First-principles data

With hybrid DFT (HSE06), we obtain for Ba2LaRuO6 (R-3, #148) (-1.5% biaxial strain in the (0001) plane) (remark: not the ground state) a strain along the (0001) plane normal of 2.051 %.
With r2SCAN+D3(BJ), we obtain for MgTe (R-3m, #166) (-0.5% biaxial strain in the (0001) plane) a strain along the (0001) plane normal of 0.277 %.
With DFT (r2SCAN), we obtain for Co2AlSi2 (P-3m1) (+2% biaxial strain in the (0001) plane) a strain along the (0001) plane normal of -0.906 %.
Calculations on K3Ta2BiO9 (P-3m1, #164) (+1.5% biaxial strain in the (0001) plane) with hybrid DFT (HSE06) yield a strain along the (0001) plane normal of -1.097 %.